Computed values

Q: What does ωB97M-V//ωB97X-D3(BJ) give for gaseous Rh(Me-amd)(cod)⁻ (anion of: (1,5-cyclooctadiene)(N,N'-dimethylacetamidinato)rhodium) (remark: the ion is at best metastable)?
A: The spin multiplicity of the ground state is 2.